DFT results

formula, space group, theory, remark, energy of mixing from TiRh3 and TaRh3 in the Pm-3m structure [meV/atom]
cubic TaTiRh6, #225, rSCAN, doubtful: it includes the strain energy of another functional's geometry, -4.909